Calculated properties

| Compound | Space group | Method | Result |
|---|---|---|---|
| MgNi4As2 | P42/mnm | r2SCAN | mean Bader effective charge Q_B of Mg 1.67 e; mean Bader effective charge Q_B of Ni -0.06 e; mean Bader effective charge Q_B of As -0.71 e |
| Hf3Si2 | P4/mbm | r2SCAN | imaginary part of the interband dielectric function at 3 eV 13; imaginary part of the interband dielectric function at 5 eV 11 |